monoclinic intermetallic Co<sub>2</sub>PdNi<sub>2</sub> [C2/m] | PBEsol+SOC | magnetic moment per atom: 1.01 μ_B/atom
cubic intermetallic MnAl<sub>3</sub> [Pm-3m], at 12 GPa | r2SCAN | magnetic moment per atom: 0.54 μ_B/atom
orthorhombic intermetallic MgMnPt<sub>2</sub> [Cmmm] | PBEsol (remark: doubtful: it relaxed to a cell whose proportions differ from the given one's by over 8%) | magnetic moment per atom: 1.07 μ_B/atom
Nd2Ni2Ga [Immm] | PBEsol | magnetic moment per atom: 1.37 μ_B/atom